Computed values

[r2SCAN] α-Al2O3 (space group R-3c), C on Al's site next to Cl on O's site, charge +1, C1 symmetry, atom: the defect's C, with 3 O as neighbours: on-site force constant (stiffest axis, with all other atoms held) = 44.3 eV/Å², on-site force constant (middle axis, with all other atoms held) = 32.8 eV/Å², on-site force constant (softest axis, with all other atoms held) = 23.9 eV/Å²
[r2SCAN] 4H-SiC, B_Si–B_Si, 4H polytype, charge -1, C1 symmetry, atom: the defect's B with the longer distance to its nearest C, with 4 C as neighbours: on-site force constant (stiffest axis, with all other atoms held) = 19.2 eV/Å², on-site force constant (middle axis, with all other atoms held) = 15.5 eV/Å², on-site force constant (softest axis, with all other atoms held) = 11.7 eV/Å²
[r2SCAN] orthorhombic HfO2 (space group Pca21, no. 29), Si_Hf–Sr_Hf, charge -2, C1 symmetry, atom: the defect's Si, with 4 O as neighbours: on-site force constant (stiffest axis, with all other atoms held) = 40.1 eV/Å², on-site force constant (middle axis, with all other atoms held) = 33.3 eV/Å², on-site force constant (softest axis, with all other atoms held) = 28.6 eV/Å²
[r2SCAN] zinc-blende InP (space group F-43m), Be on In's site, charge -1, Td symmetry, atom: the defect's Be, with 4 P as neighbours: on-site force constant (stiffest axis, with all other atoms held) = 5.56 eV/Å², on-site force constant (middle axis, with all other atoms held) = 5.55 eV/Å², on-site force constant (softest axis, with all other atoms held) = 5.55 eV/Å²
[r2SCAN] wurtzite AlN (space group P63mc), Y on Al's site next to interstitial N, charge 0, Cs symmetry, atom: the defect's N, with 1 N, 2 Al and 1 Y as neighbours: on-site force constant (stiffest axis, with all other atoms held) = 54.4 eV/Å², on-site force constant (middle axis, with all other atoms held) = 17.3 eV/Å², on-site force constant (softest axis, with all other atoms held) = 8.61 eV/Å²
[r2SCAN] tetragonal SrTiO3, V_Sr–H_i, charge -1, Cs symmetry, atom: the defect's H, with 1 O as neighbours (remark: the perfect host has unstable modes in r2SCAN): on-site force constant (stiffest axis, with all other atoms held) = 48.3 eV/Å², on-site force constant (middle axis, with all other atoms held) = 2.66 eV/Å², on-site force constant (softest axis, with all other atoms held) = 1.13 eV/Å², harmonic zero-point energy with H less that with D = 88 meV
[r2SCAN] tetragonal GeO2, Al_Ge–Si_Ge, charge -1, C2v symmetry, atom: the defect's Al, with 6 O as neighbours: on-site force constant (stiffest axis, with all other atoms held) = 25.6 eV/Å², on-site force constant (middle axis, with all other atoms held) = 17.1 eV/Å², on-site force constant (softest axis, with all other atoms held) = 16.4 eV/Å²
[r2SCAN] diamond-cubic Ge (space group Fd-3m, no. 227), Al_Ge–P_Ge, at the measured lattice, charge 0, C3v symmetry, atom: the defect's Al, with 1 P and 3 Ge as neighbours: on-site force constant (stiffest axis, with all other atoms held) = 11.1 eV/Å², on-site force constant (middle axis, with all other atoms held) = 11.1 eV/Å², on-site force constant (softest axis, with all other atoms held) = 9.73 eV/Å²
[r2SCAN] diamond cubic Si, Al_Si–Cr_i, charge +1, Cs but nearly C3v symmetry, atom: the defect's Al, with 4 Si and 1 Cr as neighbours (remark: a nearby empty level may soften the modes too much): on-site force constant (stiffest axis, with all other atoms held) = 19.1 eV/Å², on-site force constant (middle axis, with all other atoms held) = 7.18 eV/Å², on-site force constant (softest axis, with all other atoms held) = 4.83 eV/Å²
[r2SCAN] hexagonal La2O3 (space group P-3m1, no. 164), Ge_La–Si_La, charge 0, C1 but nearly Cs symmetry, atom: the defect's Si, with 4 O as neighbours: on-site force constant (stiffest axis, with all other atoms held) = 44.7 eV/Å², on-site force constant (middle axis, with all other atoms held) = 39.5 eV/Å², on-site force constant (softest axis, with all other atoms held) = 34.8 eV/Å²
[r2SCAN] c-BN, C_N–O_N, charge 0, Cs symmetry, atom: the defect's O, with 4 B as neighbours: on-site force constant (stiffest axis, with all other atoms held) = 24.5 eV/Å², on-site force constant (middle axis, with all other atoms held) = 23.3 eV/Å², on-site force constant (softest axis, with all other atoms held) = 20.3 eV/Å²
[r2SCAN] baddeleyite (ZrO2), C_O–N_O, charge +1, at a 3-fold site of O, C1 symmetry, atom: the defect's C, with 1 N and 4 Zr as neighbours: on-site force constant (stiffest axis, with all other atoms held) = 59.0 eV/Å², on-site force constant (middle axis, with all other atoms held) = 9.88 eV/Å², on-site force constant (softest axis, with all other atoms held) = 8.29 eV/Å²
[r2SCAN] cubic Y2O3 (space group Ia-3, no. 206), Si_Y–Si_Y, charge +2, C1 symmetry, atom: the other of the defect's two Si, with 4 O as neighbours: on-site force constant (stiffest axis, with all other atoms held) = 40.3 eV/Å², on-site force constant (middle axis, with all other atoms held) = 33.5 eV/Å², on-site force constant (softest axis, with all other atoms held) = 32.0 eV/Å²
[r2SCAN] wurtzite ZnO (space group P63mc, no. 186), N_O–V_O, charge +1, Cs symmetry, atom: the defect's N, with 4 Zn as neighbours: on-site force constant (stiffest axis, with all other atoms held) = 22.9 eV/Å², on-site force constant (middle axis, with all other atoms held) = 16.4 eV/Å², on-site force constant (softest axis, with all other atoms held) = 15.0 eV/Å²
[r2SCAN] zinc-blende AlAs (space group F-43m), O on As's site next to a vacancy of Al, charge -2, C3v symmetry, atom: the defect's O, with 3 Al as neighbours: on-site force constant (stiffest axis, with all other atoms held) = 10.4 eV/Å², on-site force constant (middle axis, with all other atoms held) = 10.4 eV/Å², on-site force constant (softest axis, with all other atoms held) = 5.91 eV/Å²
[r2SCAN] zincblende SiGe, B_Ge–V_Si, an ordered alloy, charge 0, C3v symmetry, atom: the defect's B, with 3 Si as neighbours (remark: a nearby empty level may soften the modes too much; may depend on the cell's size and k-points): on-site force constant (stiffest axis, with all other atoms held) = 15.5 eV/Å², on-site force constant (middle axis, with all other atoms held) = 15.5 eV/Å², on-site force constant (softest axis, with all other atoms held) = 4.70 eV/Å²